SnPbAuI7 (P1) by DFT (PBEsol) -> calculated smallest valence-to-conduction band gap at the same k-point 0.848 eV